a free-standing (001) film of 2 cation layers cut from polar orthorhombic (Pca21) HfO2, polar axis c, with 2 H2O taken up on each face and 1 × (H⁺ taken off on the positive face and H⁺ added on the negative face) per 26 Å² cell by LDA on r²SCAN+rVV10 geometries (remark: not checked against measurements) → surface formation energy (mean of both faces, relative to the crystal and free H2O at 0 K) -0.6 J/m², ΔE vs. bulk m-phase (P21/c) and free H2O at 0 K -430.2 meV per cation, relative energy of the parent bulk polymorph, referenced to bulk monoclinic P21/c 48.6 meV per cation
substrate-free ZrO2 film with a thickness of 5 cation layers, cut parallel to the (111) plane of the polar Pca21 crystal, polar direction c, strained +3% along both in-plane directions, compensating ions added per 49 Å² cell: 1 OH⁻ on the positive side, 1 H⁺ on the negative side by r²SCAN+rVV10 (remark: not checked against measurements) → surface formation energy (mean of both faces, relative to the equally strained crystal and free H2O at 0 K) 1.3 J/m², energy relative to the bulk monoclinic (P21/c) phase without strain and free H2O at 0 K 485.9 meV per cation, ΔE_bulk of the parent crystal at the same strain vs. the strain-free m-phase (P21/c) 94.4 meV per cation, reaction energy relative to the bare film per pair of charges added to the surfaces, with uptake of H2O (negative if favorable) -1.808 eV